Calculated properties

Ga2Al3Sb2P3 (Cm) by HSE => formation energy -0.45 eV/atom
Al2InNP2(100) surface (I-4m2), 7.5 Å slab by r²SCAN => valence band maximum below the vacuum level 4.95 eV
Al3Pt4MgCa2 (P-4m2), neutral V_{Pt} (site 3 of 3), 40-site supercell, all Δμ = 0 relative to the elemental phases by HSE (remark: doubtful: it includes the strain energy of another functional's geometry) => energy of formation 2.95 eV
zinc blende aluminum nitride by HISS => calculated width of the largest electronic gap close to E_F 5.324 eV, calculated E_LUMO − E_HOMO 5.324 eV [measured: band gap = 5.34 eV (zinc blende, indirect)]